First-principles data

clean Cu(100), ordered monolayer of the thiol C18H38S (R-SH → RS* + ½ H2, R = octadecyl), areal density 4.51 nm⁻², 2-molecule supercell / r²SCAN+rVV10 on rev-vdW-DF2 geometries (remark: not checked against measurements; without the metal adatoms that real thiolates bind) / reaction energy per molecule relative to the uncoated surface and gas-phase molecules (negative = favorable): -3.18 eV